Calculated properties

formula	symmetry	functional	result
triclinic MoSI	P-1, triclinic	r²SCAN+rVV10	mass per unit volume 5.97 g/cm3; formation energy with respect to competing phases 146 meV atom⁻¹; cohesive energy of the solid 4.10 eV atom⁻¹
orthorhombic Fe2NiN	C222_1, orthorhombic	DFT-r2SCAN	mass per unit volume 7.43 g/cm3; formation energy with respect to competing phases 108 meV atom⁻¹; cohesive energy of the solid 4.71 eV atom⁻¹; N(E_F) 0.48 per eV per atom
tetragonal MoGeSi	I4mm, tetragonal	DFT-r2SCAN	shear modulus μ 172.9 GPa; elastic modulus 401 GPa
tetragonal CeCr2Si2C	P4/mmm, tetragonal	DFT-PBE	net magnetization 0.00 μB per atom